1. AuCuAgSn (space group Ama2, #40): PET-OMat-S (machine-learned potential) lowest optical phonon at the zone centre (negative if imaginary) 40.98 cm⁻¹
2. PtPd$_3$Fe$_4$ (space group I4/mmm, #139): PET-OMat-S (machine-learned potential) lowest optical phonon at the zone centre (negative if imaginary) 109.1 cm⁻¹